Calculated properties

## Ti5AlSb2 [I4/mcm]
r²SCAN results
cell volume per atom: 17.8 Å³/atom